Within r2SCAN meta-GGA, Co₃Ni₂Si₁₀ (Immm) (biaxially strained by -1% in the (001) plane) is found to have a density of states N(E) averaged over approximately EF ± 0.4 eV of 0.193 states/eV per atom, an E_strain of 2.999 meV/atom and a direction-averaged in-plane stress σip (positive for tension) of -3.742 GPa.

AgAu3O8 (Amm2) (on the lattice of AgCu3O8) was studied in PBE+D3(BJ), where its density of states N(E) averaged over approximately EF ± 0.4 eV equals 0.488 states/eV per atom.

Within DFT (PBE), Ta₄Nb₄As₃P₅ (Pm) is found to have a density of states N(E) averaged over approximately EF ± 0.4 eV of 0.235 states/eV per atom.

Within r2SCAN meta-GGA, W₂TiVO₈ (Immm) (remark: not the ground state) is found to have a density of states N(E) averaged over approximately EF ± 0.4 eV of 0.271 states/eV per atom, a spin polarization ratio near the Fermi energy of 48.02 % and a maximum local spin moment of 1.507 Bohr magnetons.

TaRuN₂ (P6̄) was studied in DFT (PBEsol), where its density of states N(E) averaged over approximately EF ± 0.4 eV equals 0.622 states/eV per atom.

Mo₃ReS₈ (Pmm2) (biaxially strained by -1% in the (010) plane) was studied in GFN1-xTB (tight binding) (remark: doubtful: it relaxed to a cell whose proportions differ from the given one's by over 8%), where its density of states N(E) averaged over approximately EF ± 0.4 eV equals 0.228 states/eV per atom, its E_strain equals 2.050 meV/atom and its direction-averaged in-plane stress σip (positive for tension) equals -1.823 GPa.

FePd₂Pt (Fmmm) (magnetic moments reversed on every other (100) plane) was studied in BLYP, where its density of states N(E) averaged over approximately EF ± 0.4 eV equals 0.994 states/eV per atom and its maximum local spin moment equals 3.259 Bohr magnetons.

Within DFT (PBEsol), C14 ZrMn2 (P63/mmc) (+1.5% uniaxial strain along [11-20], other dimensions held) is found to have a density of states N(E) averaged over approximately EF ± 0.4 eV of 1.295 states/eV per atom, a spin polarization ratio near the Fermi energy of 14.05 %, a maximum local spin moment of 0.908 Bohr magnetons, an E_strain of 2.183 meV/atom and an axial stress under uniaxial loading (tensile positive) of 3.558 GPa.

Within r2SCAN meta-GGA, Pt₃Co₅Si₈ (Cm) is found to have a density of states N(E) averaged over approximately EF ± 0.4 eV of 0.239 states/eV per atom.

Within DFT (PBE), HfZr₂N₃ (C2/m) (50% unlike-species pairs, C2/m ordering) is found to have a density of states N(E) averaged over approximately EF ± 0.4 eV of 0.299 states/eV per atom.

Within vdW-DF-cx, Pt₈GeSi₇ (Pm) (biaxially strained by +2.4% in the (001) plane) is found to have a density of states N(E) averaged over approximately EF ± 0.4 eV of 0.284 states/eV per atom.

ScZn₂ (I4₁/amd) was studied in DFT (PBE), where its density of states N(E) averaged over approximately EF ± 0.4 eV equals 0.646 states/eV per atom.

Within r2SCAN meta-GGA, K₂AuF₄ (C2/m) (initial space group P2/c) (remark: doubtful) is found to have a density of states N(E) averaged over approximately EF ± 0.4 eV of 0.337 states/eV per atom.

Within r²SCAN+rVV10, Ir2Al9 (P21/c) is found to have a density of states N(E) averaged over approximately EF ± 0.4 eV of 0.205 states/eV per atom.

Pb₂SnNb₃O₉ (P3̄m1) (+2% [112̄0] uniaxial strain, lateral dimensions fixed) was studied in vdW-DF-cx, where its density of states N(E) averaged over approximately EF ± 0.4 eV equals 0.356 states/eV per atom.

Within PW91, Ta₂Nb₃MoC₆ (P3m1) (biaxially strained by -2% in the (112̄0) plane) is found to have a density of states N(E) averaged over approximately EF ± 0.4 eV of 0.364 states/eV per atom.

Fe (I4/mmm) was studied in r2SCAN meta-GGA, where its density of states N(E) averaged over approximately EF ± 0.4 eV equals 1.060 states/eV per atom and its maximum local spin moment equals 2.388 Bohr magnetons. When Fe (γ (fcc)) is measured, the ordered moment is 0.7 μB (for Fe, precipitates in fcc copper, 1.5-4.6 K, neutron diffraction).

TaNbW₂Se₈ (Pmm2) (biaxially strained by -0.8% in the (010) plane) was studied in rev-vdW-DF2, where its density of states N(E) averaged over approximately EF ± 0.4 eV equals 0.389 states/eV per atom, its E_strain equals 1.901 meV/atom and its direction-averaged in-plane stress σip (positive for tension) equals -1.698 GPa.

Nb₂TiWO₈ (Cm) (-1.5% uniaxial strain parallel to [001]) was studied in DFT (PBE), where its density of states N(E) averaged over approximately EF ± 0.4 eV equals 0.320 states/eV per atom.

Within DFT (PBEsol), W3Mo5N8 (P3m1) (at 4 GPa) is found to have a density of states N(E) averaged over approximately EF ± 0.4 eV of 0.368 states/eV per atom.

Ba₂AuInCl₈ (P4mm) (under an applied pressure of 0.5 GPa) was studied in PBE+D4 (remark: doubtful), where its density of states N(E) averaged over approximately EF ± 0.4 eV equals 0.119 states/eV per atom.

Within WC, L10 PtPd (remark: doubtful) is found to have a density of states N(E) averaged over approximately EF ± 0.4 eV of 1.574 states/eV per atom.

NbMo₃N₄ (C2/m) (biaxially strained by -1% in the (010) plane) was studied in r2SCAN meta-GGA, where its density of states N(E) averaged over approximately EF ± 0.4 eV equals 0.428 states/eV per atom.

Ni4GeSi3 (P21/m) (on the lattice of Pt4GeSi3) was studied in DFT (PBEsol), where its density of states N(E) averaged over approximately EF ± 0.4 eV equals 0.398 states/eV per atom.

TaNbC2 (Pmm2) was studied in rev-vdW-DF2, where its density of states N(E) averaged over approximately EF ± 0.4 eV equals 0.755 states/eV per atom.

Within revPBE, Co₈Ge₅Si₃ (R3) (under an applied pressure of 3 GPa) is found to have a density of states N(E) averaged over approximately EF ± 0.4 eV of 0.444 states/eV per atom.

Within DFT (PBE), SbB2N3 (Cmc21) is found to have a density of states N(E) averaged over approximately EF ± 0.4 eV of 0.179 states/eV per atom.

Li₃FeN₂ (Ibam) (under an applied pressure of 12 GPa) was studied in LDA (VWN), where its density of states N(E) averaged over approximately EF ± 0.4 eV equals 0.407 states/eV per atom, its spin polarization ratio near the Fermi energy equals -4.39 % and its maximum local spin moment equals 0.080 Bohr magnetons.

alpha-RhBi₂ (biaxially strained by +3% in the (001) plane) was studied in LAK, where its density of states N(E) averaged over approximately EF ± 0.4 eV equals 0.329 states/eV per atom.

Within DFT-LDA, TaMo₂ReS₈ (P3m1) is found to have a density of states N(E) averaged over approximately EF ± 0.4 eV of 0.381 states/eV per atom, a spin polarization ratio near the Fermi energy of 3.09 % and a maximum local spin moment of 0.115 Bohr magnetons.

Bi (Fm-3m) was studied in r2SCAN meta-GGA, where its density of states N(E) averaged over approximately EF ± 0.4 eV equals 0.717 states/eV per atom and its relative energy vs. the Pm3̄m polymorph equals 230.5 meV/atom.

Ta₂HfNbCo₆Al₂ (P3m1) was studied in optB88-vdW, where its density of states N(E) averaged over approximately EF ± 0.4 eV equals 1.130 states/eV per atom.